r2SCAN+rVV10 predicts that RaRe2O8 in P-3m1 has an electron eff. mass (ab plane) of 1.6 m_e and an electron effective mass along c of 2.2 m_e. r2SCAN+rVV10 predicts that K3NdSm2Se6 in C2/m has an electron effective mass along [010] of 0.46 m_e, an electron mass parallel to the a-axis of 0.46 m_e and an effective electron mass along c* of 0.72 m_e. r2SCAN+rVV10 predicts that Rb3CeAc2Te6 in C2/m has an electron mass parallel to the a-axis of 21 m_e and an electron effective mass along [010] of 21 m_e. r2SCAN+rVV10 predicts that CdSnAsP in I212121 has an electron effective mass along c of 0.042 m_e, an electron mass parallel to the a-axis of 0.046 m_e and an electron effective mass along [010] of 0.052 m_e. r2SCAN+rVV10 predicts that Li3VO4·8H2O in P1 has an effective electron mass along a direction 2° from [010] of 11 m_e and an effective mass of electrons at an angle of 3° to the crystallographic a axis of 39 m_e. r2SCAN+rVV10 gives Rb2Hg3Sn2S8 in P21/c an electron effective mass along a direction 15° from [101] of 0.39 m_e, an electron effective mass along [010] of 0.44 m_e and an effective electron mass m*e (∥ [10−1]) of 0.46 m_e. r2SCAN predicts that K2ZnSb(SH)S3 in P-1 has an effective mass of electrons at an angle of 13° to the crystallographic a axis of 0.48 m_e, an electron effective mass along a direction 18° from [011] of 1.4 m_e and an electron effective mass along a direction 8° from [01−1] of 2.6 m_e. r2SCAN+rVV10 gives C10H11Cl5N2Re in P21/m an effective mass of electrons at an angle of 20° to the normal of the (100) plane of 37 m_e. r2SCAN gives beta-Li5AlO4 an electron effective mass along [010] of 0.55 m_e, an electron effective mass along c of 0.60 m_e and an electron mass parallel to the a-axis of 0.64 m_e. r2SCAN+rVV10 predicts that Ba2BiScS5 in Cmc21 has an electron mass parallel to the a-axis of 0.68 m_e, an electron effective mass along c of 0.85 m_e and an electron effective mass along [010] of 14 m_e. r2SCAN predicts that La2O2Se in P63/mmc has an electron eff. mass (ab plane) of 0.88 m_e and an electron effective mass along c of 1.1 m_e. r2SCAN+U+rVV10 predicts that Cs2MnInCl6 in R-3m has an electron eff. mass (ab plane) of 0.45 m_e and an electron effective mass along c of 0.47 m_e. r2SCAN+rVV10 predicts that K2LiTbCl6 in P21/c has an electron effective mass along [010] of 5.5 m_e, an effective electron mass at 15° to the ab-plane normal of 7.0 m_e and an effective mass of electrons at an angle of 15° to the crystallographic a axis of 16 m_e. r2SCAN+rVV10 predicts that Sr3AlAs3 in Cmce has an electron effective mass along c of 0.47 m_e, an electron effective mass along [010] of 0.59 m_e and an electron mass parallel to the a-axis of 0.78 m_e. r2SCAN predicts that CaAu2F8 in P4/mcc has an electron eff. mass (ab plane) of 3.8 m_e and an electron effective mass along c of 1.3 m_e. r2SCAN+rVV10 predicts that PbGeS3 in P21/c has an electron effective mass at 6° from the c axis of 0.48 m_e, an electron effective mass along [010] of 1.3 m_e and an effective mass of electrons at an angle of 6° to the normal of the (100) plane of 1.6 m_e. r2SCAN+rVV10 gives C23H12OS2 in C2 an electron effective mass along c of 3.5 m_e and an electron effective mass along [010] of 4.1 m_e. r2SCAN+U gives Tl2MoF6 in P-3m1 an electron eff. mass (ab plane) of 17 m_e and an electron effective mass along c of 5.6 m_e. r2SCAN+rVV10 gives K3PmSm2Se6 in C2/m an electron effective mass along [010] of 0.46 m_e, an electron mass parallel to the a-axis of 0.46 m_e and an effective electron mass along c* of 0.72 m_e. r2SCAN+rVV10 predicts that C4H8Cl4N3O2P3 in Cc has an electron effective mass at 13° from the c axis of 10 m_e, an electron effective mass along [010] of 13 m_e and an effective mass of electrons at an angle of 13° to the normal of the (100) plane of 16 m_e. r2SCAN+rVV10 gives Cs3HgCl5 in Pnma an electron effective mass along [010] of 0.64 m_e, an electron mass parallel to the a-axis of 0.86 m_e and an electron effective mass along c of 1.1 m_e. r2SCAN+rVV10 predicts that RbKPtP2 in Cmcm has an electron mass parallel to the a-axis of 0.49 m_e, an electron effective mass along c of 2.0 m_e and an electron effective mass along [010] of 4.5 m_e. r2SCAN predicts that YSc2IO8 in Cmmm has an electron mass parallel to the a-axis of 0.55 m_e, an electron effective mass along [010] of 0.83 m_e and an electron effective mass along c of 1.4 m_e. r2SCAN+rVV10 predicts that HgGa2Cl8 in C2/m has an effective mass of electrons at an angle of 7° to the crystallographic a axis of 0.71 m_e, an electron effective mass along [010] of 1.2 m_e and an effective electron mass at 7° to the ab-plane normal of 1.2 m_e.